Computed values

AsBa2Ca4P2Sb [I4mm, tetragonal]
functional: r²SCAN
ε∞ (isotropic average): 5.927
n_avg (long-wavelength limit, mean over directions): 2.435
birefringence Δn (ne − no): -0.066

Ag2LuSe6Sr2Y [Cm, monoclinic]
functional: GGA-PBEsol
remark: doubtful
ε∞ (isotropic average): 8.267
n_avg (long-wavelength limit, mean over directions): 2.875

NO2SrTa [P4mm, tetragonal]
functional: HLE16
ε∞ (isotropic average): 5.199
n_avg (long-wavelength limit, mean over directions): 2.280

Cs2Na2Mg4As3P [I4mm]
functional: r²SCAN
ε∞ (isotropic average): 6.066
n_avg (long-wavelength limit, mean over directions): 2.463

Cs2SSn2Te5 [P1, triclinic]
functional: r²SCAN
remark: doubtful
ε∞ (isotropic average): 6.785
n_avg (long-wavelength limit, mean over directions): 2.605

Ba2CaF6 [Immm]
functional: r²SCAN
ε∞ (isotropic average): 2.267
n_avg (long-wavelength limit, mean over directions): 1.506

SSe5Sr2 [P1, triclinic]
functional: r²SCAN
remark: doubtful
ε∞ (isotropic average): 6.633
n_avg (long-wavelength limit, mean over directions): 2.575

BeCa2O3 [Imm2, orthorhombic]
functional: GGA-PBEsol
ε∞ (isotropic average): 4.067
n_avg (long-wavelength limit, mean over directions): 2.017